* non-crystalline LaAlO₃, reaction La-O + HF → La-F + H-O of one molecule with one La-O bond, at one 2.59 Å bond picked as typical, with the attacked La bonded to 7 O, and the leaving O to 1 Al and 3 La at angles of 92°, 99° and 102° to the bond, before the molecule comes: r2SCAN+rVV10 (remark: a learned potential made the glass) Bader charge on the attacked La atom 2.17 e, Bader charge of the leaving oxygen -1.50 e